WC predicts that trimanganese silicide [Pm-3n, cubic] (on the lattice of Mo3Si) has a net moment of 1.95 μB per atom. r2SCAN gives FeGaIn [Pmmm, orthorhombic] (spins ferromagnetic) a net moment of 0.62 μB per atom. r²SCAN+SOC predicts that trichromium silicide [Fm-3m, cubic] (remark: doubtful) has a net moment of 0.50 μB per atom. TM predicts that Mg$_6$FeS$_6$O$_2$ [I4/mmm, tetragonal] has a net moment of 0.13 μB per atom. HSE06 predicts that MnBiO3 [Pm-3m] has a net moment of 0.78 μB per atom. Experiment gives MnBiO3 (phase not stated) a saturation moment per atom of 0.72 μB (polycrystal, bulk). PBEsol gives TaNiCo$_2$ [P4/mmm, tetragonal] a net moment of 0.19 μB per atom. PBEsol gives hexagonal Mn$_3$Ga (at 4 GPa) (remark: not the ground state) a net moment of 0.74 μB per atom. In the lab, Mn3Ga (Ni3Sn type (D0_19), P63/mmc) at ambient pressure shows a saturation moment per atom of 0.015 μB (0 K, from saturation magnetization). MVS gives NpOs$_2$Si$_2$ [I4/mmm, tetragonal] a net moment of 0.60 μB per atom. PBEsol gives Pt$_2$PdMn$_3$ [P3m1, trigonal] (spins alternating (11-20) planes) a net moment of 0.00 μB per atom. r²SCAN+D3(BJ) gives HfVSe4 [P21/m] (spins ferromagnetic) a net moment of 0.19 μB per atom. WC gives RuPtAgAl [F-43m, cubic] (remark: doubtful: the smearing may have much effect on the result) a net moment of 0.00 μB per atom. PBEsol predicts that GdWO$_4$ [Cmmm, orthorhombic] has a net moment of 1.19 μB per atom.